Computed values

Formula & System & Theory & Remark & Result \\
\hline
•Si≡C3 defect near the Al2O3/4H-SiC(0001) interface & 0.8 Å into the 4H-SiC from interface 1, the Si face, (0001), of 4H-SiC against Al2O3, total charge 0, reaction: Si• + H2 → Si-H + H & RPBE & one path at one site in one model; the same calculation in HSE06 missed its lab check & forward barrier height 0.65 eV; reverse barrier 0.10 eV; energy difference between final and initial states, E_f − E_i 0.55 eV \\
a-InGaZnO4 (cooling rate 270 K/ps) & Zn atom (bonded to 5 O at 1.92 to 2.30 Å), sample 4, generated by quenching, no defect introduced & HSE06 on r2SCAN geometries & such values missed their lab check; a learned potential made the glass & ⁶⁷Zn NMR quadrupolar coupling parameter C_Q -32.5 MHz \\
clean Cu(111) & reaction Hf(NMe2)4 → C8H23HfN4* + H* (by C-H scission; Hf(NMe2)4 = tetrakis(dimethylamido)hafnium) at a full inhibitor layer of benzenethiol (bound by PhSH → C6H5S* + ½ H2; 5.4 per nm²), less one molecule per cell,, 1.48 nm² supercell, gas pressure 10 Pa & transition-state theory on optB88-vdW//r2SCAN+rVV10 & not checked against measurements; a higher saddle may lie on the way; a product has no bond to the surface, and might desorb; a surface atom is drawn up, over an unknown barrier; an unconfirmed saddle; assumes that the H is carried off; the inhibitors move aside, over an unknown barrier; with estimated vibrations & log10 of the net turnover frequency in s⁻¹ at 150 °C, neglecting competing reactions -29.1; log10 of the net turnover frequency in s⁻¹ at 250 °C, neglecting competing reactions -24.6; log10 of the net turnover frequency in s⁻¹ at 350 °C, neglecting competing reactions -21.5 \\
cubic CaF2 & Na at an interstitial site, in the energetically most favorable arrangement on its migration route & r2SCAN & not checked against measurements & isotropic elastic dipole in charge state +1 with the Fermi level at the VBM (positive for lattice expansion) 4.9 eV \\
polar Pca2₁ phase of ZrO2 with 3.12 cat.% Ca and compensating vacancies on 1.56% of O sites & (111) film with ε_xx = ε_yy = -2% in the film plane, one Zr31CaO63 SQS supercell, homogeneous reversal via space group Pbcm, O atoms traversing the cation planes & r2SCAN+rVV10 & not checked against measurements & barrier height for polarization switching 118.5 meV per formula unit; energy offset of the reversed-polarization state from the starting state, without dopant migration 0.4 meV per formula unit; spontaneous polarisation along c, taken as half the switched charge 63.7 μC/cm2; spontaneous polarization P_s perpendicular to the film plane 38.0 μC/cm2 \\
gas-phase reaction Al(C2H5)2(CH3O) → AlH(C2H5)2 + HCHO & - & ωB97M(2)//PBE0-D3(BJ) & not checked against measurements & enthalpy change for the reaction at 298 K 222.2 kJ/mol \\
the gas-phase dissociative ionization e⁻ + InMe → In⁺ + CH3 + 2 e⁻ & - & ωB97M-V//ωB97X-D3(BJ) & not checked against measurements & thermochemical threshold at 0 K 7.98 eV \\
pristine β-Ga2O3(010) & etch step HF(g) → F (on 1 Ga) + H (on 1 O) (HF splitting its H-F bond, starting over Ga and O), cell area 1.37 nm² & r2SCAN+rVV10 & the surface is metastable, as it has a lower form; charges from the smooth valence density & combined Bader charge of the atoms originally in the gas phase, with the products still adsorbed -0.06 e \\
CH2CHCH(CH2)O* dissociation to CH2CHCHCH2* + O* at the (110) surface of molybdenum & - & optB88-vdW//rev-vdW-DF2 & not checked against measurements & reaction energy with each species adsorbed separately -1.87 eV \\
the gas-phase reaction YCp2(iPr) → YCp2 + iPr & - & a collision-limit estimate on ωB97M-V//PBE0-D3(BJ) & not checked against measurements & log10 of an upper bound on the high-pressure rate constant in s⁻¹ at 200 °C -9.0; log10 of an upper bound on the high-pressure rate constant in s⁻¹ at 300 °C -4.0; log10 of an upper bound on the high-pressure rate constant in s⁻¹ at 400 °C -0.4 \\
homogeneous gas reaction NiCl2 + SiH3 → NiCl + SiH3Cl (abstraction route) & - & PW6B95-D3(BJ)//ωB97X-D3(BJ) & the same calculation in ωB97M-V missed its lab check on transition metals' reaction enthalpies & molar reaction enthalpy Δ_rH at T = 298 K -103.3 kJ/mol \\
amorphous SiO2 surface with an OH density of 4.1 nm⁻² & reaction O-H* + O-MoCl4* → (O)2MoCl3* + HCl (later ligand exchange; following O-H* + MoCl5 → O-MoCl4* + HCl; the grafted Mo is bonded to one O and one OH of the surface), 1.45 nm² supercell & transition-state theory on r2SCAN+rVV10 & this method missed its lab check on barriers; a higher saddle may lie on the way; one patch of a glass that a learned potential made; the products lie above the transition state & log₁₀ of the first-order rate constant for barrier crossing at 100 °C, in s⁻¹ 6.3; log₁₀ of the first-order rate constant for barrier crossing at 200 °C, in s⁻¹ 7.5; log₁₀ of the first-order rate constant for barrier crossing at 300 °C, in s⁻¹ 8.3; log₁₀ of the first-order rate constant for barrier crossing at 400 °C, in s⁻¹ 8.8 \\